DFT results

With harmonic transition-state theory on RPBE//rev-vdW-DF2, we obtain for the reaction Al(CH3CH(CH2)CH3)3Cl* → Al(CH3CH(CH2)CH3)2Cl* + CH3CH(CH2)CH3* on Al-terminated Al3Ta(110) (remark: a pose with a barely broken bond is lower; an earlier saddle may be higher; only an estimate, as no saddle converged; further bonds break past the saddle) a 300 °C reverse rate constant per site at unit coverages, log10(k/s⁻¹) of 4.8.